Within r2SCAN+rVV10, a surface Ti atom (bonded to 7 Si, and to Cl of the adsorbate; 0.1 Å above the adsorbate-free surface's top heavy atom) beside intact adsorbed AlCl3 on bare (001) surface of C54-TiSi$_{2}$ (0.64 nm⁻² coverage) (remark: the thin slab distorts; the surface is metastable, as it has a lower form; at best metastable, as a reacted form is lower; a bond of the surface opens) is found to have a length of the shortest titanium–silicon bond of 2.57 angstrom, a maximum Ti–Si bond length of 2.90 angstrom and a r(Ti_surf–Cl_ads) of 2.52 angstrom.